- trigonal LaPtSb [#156]: PET-MAD-S 1.6 (machine-learned potential) (remark: doubtful) G_VRH 27.54 GPa, Young's modulus (Voigt–Reuss–Hill average) 74.38 GPa, C11 149.7 GPa, C12 113.9 GPa, C13 42.53 GPa, C33 99.70 GPa
- cubic In3BN4 [#215]: DFT-HSE06 computed band-gap energy 0.81 eV